When a polar o-phase (Pca21) ZrO2 (111) film with 6 layers of metal ions and vacuum on both sides (polar axis c, with 1 × (OH⁻ added on the positive face and H⁺ added on the negative face), doped with 2 N for O and 1 O vacancy per 46 Å² cell, dopants in the outermost cation layer at the polarization's positive face) is calculated with r²SCAN+rVV10 (remark: this method missed its lab check; includes a lasting rearrangement of the host; the doped film is only metastable with the dopants in the middle), the segregation energy relative to dopants at the film center (negative when segregation is favored) is -0.958 eV per N.